{"formula": "interstitial Si near the interface of SiO2 on Si3N4", "case": "1.8 Å into the amorphous SiO2 from interface 1, bonded to 1 N + 2 O + 1 Si at charge +2, bonded to 2 O + 2 Si at charge 0", "xc": "hybrid DFT (HSE06)", "remark": "one site in one model; a metastable level; includes a wider rearrangement of the stack; the defect moves or rebonds away from this site; this method missed its lab check", "+1/0 trap level above the valence band edge of amorphous Si3N4 [eV]": 1.34, "depth of the (+1/0) defect level below the conduction band edge of amorphous Si3N4 [eV]": 3.10, "+1/0 trap level above the valence band edge of amorphous SiO2 [eV]": 3.75, "depth of the (+1/0) defect level below the conduction band edge of amorphous SiO2 [eV]": 3.72}